## Mg-Cu-Ag compound MgCuAg2 [No. 139], (112) face
r2SCAN results
surface energy: 1.02 J/m²